{"compound": "BaMgO2", "space_group": "P4/nmm, #129", "method": "PBEsol", "remark": "doubtful", "hole mass (harmonic mean over directions) [m_e]": 1.458}
{"compound": "Sc2LaBiO6", "space_group": "Cc, #9", "method": "MACE-MPA-0 (machine-learned potential)", "transverse speed of sound in a polycrystal [km/s]": 3.126, "elastic Debye temperature [K]": 427.1}
{"compound": "In6AsP3Sb2", "space_group": "P1", "method": "r2SCAN", "volume [Å³ per atom]": 29.1}
{"compound": "SrPbO2", "space_group": "Pmmn, #59", "method": "r2SCAN", "calculated smallest direct gap [eV]": 1.571}
{"compound": "WMo2Pt", "space_group": "Ama2, #40", "method": "EAM (force field)", "remark": "without LO-TO splitting", "top optical phonon [cm⁻¹]": 338}
{"compound": "Cs2AgCl7", "space_group": "I4/mmm, #139", "method": "PBEsol", "energy of formation [eV per atom]": -1.06}
{"compound": "stannite Cu2MnSnSe4", "space_group": "I-42m", "method": "HSE06", "largest spin moment on one atom [μB]": 4.547}
{"compound": "Ga2BAlN3P", "space_group": "Pm, #6", "method": "PBEsol", "transverse speed of sound in a polycrystal [km/s]": 4.811, "elastic Debye temperature [K]": 706.4}
{"compound": "Sn3MgSSe3", "space_group": "R3m, #160", "method": "vdW-DF2", "remark": "doubtful: the cell's symmetry or starting geometry may have kept it from a lower structure", "energy of formation [eV per atom]": -0.69}
{"compound": "TaNi5", "space_group": "Cmmm", "method": "r2SCAN", "lattice constant a [Å]": 3.596, "lattice constant b [Å]": 10.61, "lattice constant c [Å]": 3.615, "density [g/cm³]": 11.43, "mean distance to the nearest neighbour [Å]": 2.493}
{"compound": "BiSb3Se4Te2", "space_group": "Pm, #6", "method": "rVV10", "remark": "doubtful: the gap is so narrow that the bands may be inverted", "mean electron mass [electron masses]": 0.11}
{"compound": "ordered Hf0.75Zr0.25", "space_group": "Cmmm, #65", "method": "HSE06", "density of states within about 0.2 eV of the Fermi level [states/eV per atom]": 1.097, "mean Fermi velocity [10⁵ m/s]": 4.809}